According to r²SCAN+rVV10, the ligand transfer F* + SiHCl(CH3)2 → H* + SiFCl(CH3)2, which hands H to a top Si atom (originally bonded to 3 O and 1 F) on amorphous SiO2 with 4.1 F per nm² (1.45 nm² cell) (remark: this method missed its lab check on barriers; one patch of a glass that a learned potential made; the surface is metastable, as it has a lower form) has an energy barrier from the adsorbed state of 1.85 eV, a transition-state energy relative to the separated reactants of 1.36 eV, an E_TS − E_products(ads) of 1.80 eV and an effective activation energy E_a,eff (largest uphill climb from any state to a later one, desorption included) of 1.85 eV.